r2SCAN meta-GGA run on Ta-doped (10-13)[1-210] symmetric tilt grain boundary in hcp Ru, substituting for Ru, 1.5 solute atoms per nm² finished: shortest Ta-Ru distance = 2.73 Å, Bader charge of the Ta solute = 1.41 e, expansion normal to the boundary, relative to the clean one = 0.03 Å